Computed values

Crystal, Case, Theory, Remark, Result
a regular Si-N bond near the interface of nitrided SiO2 on Si(001), "1.5 Å into the amorphous SiO2 from interface 1, total charge 0, reaction: Si-N + HF → Si-F + H-N", r²SCAN, one path at one site in one model; may include a change elsewhere in the stack; not checked against measurements, forward barrier 0.63 eV; reverse barrier 1.31 eV; reaction energy (final less initial state) -0.68 eV
intact Al–O bond near the amorphous HfO2/amorphous Al2O3 interface, "0.3 Å into the amorphous Al2O3 from interface 2, total charge 0, reaction: Al-O + H2O → Al-OH + H-O", r2SCAN+rVV10, one path at one site in one model; not checked against measurements, forward barrier 0.91 eV; reverse barrier 0.08 eV; reaction energy (final less initial state) 0.83 eV
Si•(Si₂Ge) dangling bond near the SiO2/Si0.5Ge0.5(001) interface with the Si0.5Ge0.5 held to the Si in-plane lattice, "0.8 Å into the Si0.5Ge0.5 from interface 2, total charge 0, reaction: Si• + HF → Si-F + H", HISS, "one path at one site in one model; the bonds that change differ from those named; the released atom ends up bonded, not free; not checked against measurements", forward barrier 1.49 eV; reverse barrier 2.17 eV; reaction energy (final less initial state) -0.68 eV
O-vacancy defect near the interface of an amorphous HfO2 film on amorphous InGaZn4O7, "2.0 Å into the amorphous InGaZn4O7 from interface 2, total charge +1, reaction: H in the O vacancy → the vacancy + H on a nearby anion", r²SCAN, one path at one site in one model; may include a change elsewhere in the stack; not checked against measurements, forward barrier 1.83 eV; reverse barrier 1.50 eV; reaction energy (final less initial state) 0.33 eV
V_O near the orthorhombic Hf0.5Zr0.5O2(100)/amorphous SiO2 interface, "5.0 Å into the amorphous SiO2 from interface 1, total charge 0, reaction: Si-Si + a free H atom → Si• + H-Si, or a bridge of H", HISS, one path at one site in one model; may include a change elsewhere in the stack; not checked against measurements, forward barrier 0.05 eV; reverse barrier 1.41 eV; reaction energy (final less initial state) -1.36 eV
a Si dangling bond (backed by three Si) near the interface of Si2N2O on Si(001), "1.0 Å into the Si from interface 2, total charge 0, reaction: Si• + H2 → Si-H + H", LC-ωPBE, "one path at one site in one model; the released atom ends up bonded, not free; an end point may not be fully relaxed; the same calculation in HSE06 missed its lab check", forward barrier 0.82 eV
an N dangling bond (backed by two Si and one Ga) near the interface of Si3N4 on the polar faces of Al0.25Ga0.75N, "1.1 Å into the amorphous Si3N4 from interface 1, the metal face, (0001), of Al0.25Ga0.75N against Si3N4, total charge 0, reaction: N• + H2 → N-H + H", HISS, "one path at one site in one model; the released atom ends up bonded, not free; not checked against measurements", forward barrier 0.17 eV; reverse barrier 2.04 eV; reaction energy (final less initial state) -1.87 eV
Si dangling bond back-bonded to two Si and one O near the interface of the HfO2/SiO2/Si(001) stack, "0.6 Å into the Si from interface 1, the upper (001) face of Si against SiO2, total charge 0, reaction: Si-Cl + H2O → Si-OH + HCl", HSE06, one path at one site in one model; the bonds that change differ from those named; not checked against measurements, forward barrier 0.47 eV; reverse barrier 3.14 eV; reaction energy (final less initial state) -2.68 eV
"a C dangling bond (backed by three C, a C on a Si site of the top layer) near the interface of SiO2 on the polar faces of 4H-SiC (model 4)", "0.9 Å into the 4H-SiC from interface 1, the Si face, (0001), of 4H-SiC against SiO2, total charge 0, reaction: C• + H2S → C-SH + H", HISS, "one path at one site in one model; the released atom ends up bonded, not free; not checked against measurements", forward barrier 1.05 eV; reverse barrier 2.53 eV; reaction energy (final less initial state) -1.48 eV
regular Si–O bond near the a-SiO2/a-InGaZnO4 interface (model 2), "2.1 Å into the amorphous SiO2 from interface 1, total charge 0, reaction: Si-O + a free H atom → Si• + H-O", HISS, "one path at one site in one model; an end point may not be fully relaxed; a higher saddle may be missing; more than one step, with one saddle converged; the path dips below its start; not checked against measurements", forward barrier 1.02 eV
an O dangling bond (backed by three Hf) near the interface of amorphous HfO2 on monolayer MoS2, "1.8 Å into the amorphous HfO2 from interface 1, total charge 0, reaction: O-H + H′2 → O-H′ + HH′", RPBE, one path at one site in one model; not checked against measurements, forward barrier 1.01 eV; reverse barrier 0.93 eV; reaction energy (final less initial state) 0.09 eV
"near-interface Ga dangling bond backed by three N, Si3N4 on the polar faces of GaN", "0.6 Å into the GaN from interface 1, the Ga face, (0001), of GaN against Si3N4, total charge 0, reaction: Ga-H + HF → Ga-F + H2", HSE06, one path at one site in one model; the start is hardly a minimum; not checked against measurements, forward barrier 0.00 eV; reaction energy (final less initial state) -0.87 eV
Si dangling orbital (•Si≡Ge2Si) in the near-interface region of HfO2/SiO2 on (001)-oriented Si0.75Ge0.25 strained to the Si lattice, "0.6 Å into the Si0.75Ge0.25 from interface 4, the lower (001) face of Si0.75Ge0.25 against SiO2, total charge 0, reaction: Si• + H2 → Si-H + H", LC-ωPBE, "one path at one site in one model; the released atom ends up bonded, not free; an end point may not be fully relaxed; more than one step, with one saddle converged; the same calculation in HSE06 missed its lab check", forward barrier 1.03 eV
an O vacancy near the interface of SiO2 on Si0.75Ge0.25(001) strained to Si, "2.0 Å into the amorphous SiO2 from interface 1, total charge 0, reaction: Si-Si + H2O → Si-OH + H-Si", r2SCAN+rVV10, one path at one site in one model; not checked against measurements, forward barrier 1.09 eV; reverse barrier 2.17 eV; reaction energy (final less initial state) -1.08 eV
normal O site near the interface of an amorphous Al2O3 film on amorphous In3GaZn2O8, "1.1 Å into the amorphous In3GaZn2O8 from interface 1, total charge +1, reaction: O-H → H on another O, sought towards the channel's middle", r²SCAN, one path at one site in one model; may include a change elsewhere in the stack; not checked against measurements, forward barrier 1.91 eV; reverse barrier 0.49 eV; reaction energy (final less initial state) 1.41 eV
near-interface Si dangling bond with three Si back-bonds at HfO2/Si(001), "0.7 Å into the Si from interface 2, the lower (001) face of Si against HfO2, total charge 0, reaction: Si• + H2 → Si-H + H", LC-ωPBE, "one path at one site in one model; the bonds that change differ from those named; the released atom ends up bonded, not free; the same calculation in HSE06 missed its lab check", forward barrier 0.83 eV; reverse barrier 0.84 eV; reaction energy (final less initial state) -0.01 eV
intact Al–O bond near the amorphous Al2O3/amorphous InGaZnO4 interface, "0.3 Å into the amorphous InGaZnO4 from interface 1, total charge 0, reaction: among the atoms of Al-O + H2, a step that breaks In-O, Zn-O, Zn-O and H-H and forms Zn-O, Zn-H, Zn-O and O-H", HSE06, one path at one site in one model; a more direct path may be much lower; not checked against measurements, forward barrier 1.80 eV; reverse barrier 0.98 eV
a C dangling bond (backed by three Si) near the interface of Al2O3 on 4H-SiC(0001), "1.0 Å into the 4H-SiC from interface 2, the C face, (000-1), of 4H-SiC against Al2O3, total charge +1, reaction: among the atoms of C-H + H on an anion, a step that breaks C-H, O-Al and O-H and forms C-H, O-H and Al-O", HSE06, one path at one site in one model; a more direct path may be much lower; not checked against measurements, forward barrier 1.77 eV; reverse barrier 1.25 eV
a regular Si-O bond near the interface of amorphous HfO2 on amorphous SiO2, "1.3 Å into the amorphous SiO2 from interface 1, total charge 0, reaction: Si-O + H2 → Si-H + H-O", HSE06, one path at one site in one model; not checked against measurements, forward barrier 3.99 eV
a Si dangling bond (backed by two N and one O) near the interface of Si4O5N2 on Si(001), "1.9 Å into the amorphous Si4O5N2 from interface 1, total charge 0, reaction: Si• + HF → Si-F + H", r2SCAN+rVV10, "one path at one site in one model; the bonds that change differ from those named; the released atom ends up bonded, not free; may include a change elsewhere in the stack; not checked against measurements", forward barrier 0.98 eV
near-interface oxygen vacancy in the Al2O3/As-terminated In0.5Ga0.5As(001) stack, "5.2 Å into the amorphous Al2O3 from interface 1, the upper As-terminated (001) face of In0.5Ga0.5As against Al2O3, total charge +1, reaction: H in the O vacancy → the vacancy + H on a nearby anion", HISS, one path at one site in one model; not checked against measurements, forward barrier 3.48 eV
intact Zn–O bond near the amorphous HfO2/amorphous InGaZnO4 interface, "0.4 Å into the amorphous HfO2 from interface 1, total charge 0, reaction: Zn-O + H2 → Zn-H + H-O", r²SCAN, one path at one site in one model; the reactants have a lower arrangement; not checked against measurements, forward barrier 0.77 eV
a regular Al-O bond near the interface of amorphous Al2O3 on amorphous InGa3Zn2O8, "1.9 Å into the amorphous Al2O3 from interface 1, total charge 0, reaction: Al-O + H2 → Al-H + H-O", RPBE, one path at one site in one model; the bonds that change differ from those named; not checked against measurements, forward barrier 0.92 eV
O-vacancy defect near the interface of an amorphous HfO2 film on amorphous In3GaZn2O8, "6.4 Å into the amorphous In3GaZn2O8 from interface 1, total charge +2, reaction: H in the O vacancy + H on a nearby anion → the vacancy + H2", HSE06, one path at one site in one model; the reactants have a lower arrangement; not checked against measurements, forward barrier 1.31 eV; reaction energy (final less initial state) 0.53 eV